We ran TPSS on Al1 O6 Sc1 Y2 (R-3, rhombohedral) and found that its reciprocal of the direction-averaged inverse hole effective mass is 0.973 m_e.